Computed values

r²SCAN+rVV10 run on La2AuGaTe5 [Cmc21] finished: electrons per atom (filled shells, La 5d) = 1.9, electrons per atom (filled shells, La 4f) = 0.2, band centre from the valence band top (filled shells, La 4f) = -1.54 eV, electrons per atom (filled shells, Au 5d) = 9.7, band centre from the valence band top (filled shells, Au 5d) = -4.45 eV, electrons per atom (filled shells, Ga 4s) = 1.2
DFT-r2SCAN run on Ti2BaP2O [P4/mmm] finished: electrons per atom (filled shells, Ba 5p) = 6.0, band centre from the Fermi level (filled shells, Ba 5p) = -14.04 eV, electrons per atom (filled shells, Ti 3d) = 2.6, band centre from the Fermi level (filled shells, Ti 3d) = -2.97 eV, electrons per atom (filled shells, P 3p) = 4.3, band centre from the Fermi level (filled shells, P 3p) = -2.87 eV
DFT-r2SCAN run on Mo2Mn3Si [P63/mmc] finished: electrons per atom (filled shells, Mo 4d) = 5.3, band centre from the Fermi level (filled shells, Mo 4d) = -2.40 eV, electrons per atom (filled shells, Mn 3d) = 5.8, band centre from the Fermi level (filled shells, Mn 3d) = -2.41 eV, electrons per atom (filled shells, Si 3p) = 3.1, band centre from the Fermi level (filled shells, Si 3p) = -4.21 eV
DFT-r2SCAN run on SrPtZnGa2 [I-4m2] finished: electrons per atom (filled shells, Pt 5d) = 9.1, band centre from the Fermi level (filled shells, Pt 5d) = -3.30 eV, electrons per atom (filled shells, Zn 3d) = 9.9, band centre from the Fermi level (filled shells, Zn 3d) = -7.56 eV, electrons per atom (filled shells, Ga 4s) = 1.4, band centre from the Fermi level (filled shells, Ga 4s) = -6.59 eV
DFT-r2SCAN run on Ga3Zn2Y [P-1] finished: electrons per atom (filled shells, Y 4d) = 2.1, band centre from the Fermi level (filled shells, Y 4d) = -2.40 eV, electrons per atom (filled shells, Zn 3d) = 9.9, band centre from the Fermi level (filled shells, Zn 3d) = -7.74 eV, electrons per atom (filled shells, Ga 4s) = 1.2, band centre from the Fermi level (filled shells, Ga 4s) = -6.72 eV
DFT-r2SCAN run on InCuNiSr [R3m] finished: electrons per atom (filled shells, Ni 3d) = 9.0, band centre from the Fermi level (filled shells, Ni 3d) = -1.42 eV, electrons per atom (filled shells, Cu 3d) = 9.8, band centre from the Fermi level (filled shells, Cu 3d) = -3.13 eV, electrons per atom (filled shells, In 5s) = 1.4, band centre from the Fermi level (filled shells, In 5s) = -6.13 eV
DFT-r2SCAN run on CuSm3SiS7 [P63] finished: electrons per atom (filled shells, Sm 5d) = 1.8, electrons per atom (filled shells, Cu 3d) = 9.7, band centre from the valence band top (filled shells, Cu 3d) = -1.70 eV, electrons per atom (filled shells, Si 3p) = 2.2, electrons per atom (filled shells, S 3p) = 4.7, band centre from the valence band top (filled shells, S 3p) = -2.68 eV
DFT-r2SCAN run on SnNiCu2S4 [C2] finished: electrons per atom (filled shells, Cu 3d) = 9.7, band centre from the Fermi level (filled shells, Cu 3d) = -2.31 eV, electrons per atom (filled shells, Ni 3d) = 8.5, band centre from the Fermi level (filled shells, Ni 3d) = -2.80 eV, electrons per atom (filled shells, Sn 5s) = 1.3, band centre from the Fermi level (filled shells, Sn 5s) = -8.98 eV